Calculated properties

MACE-MPA-0 (machine-learned potential) predicts that LiAgClBr [P4/mmm] (-1.2% biaxial strain in the (100) plane) (remark: without LO-TO splitting) has a top zone-centre optical mode of 151 cm^-1.